[HSE06 hybrid DFT] LaMoO3 (Pnma): calculated least direct gap = 2.59 eV, density = 7.16 g/cm³, energy above competing phases = 46 meV/atom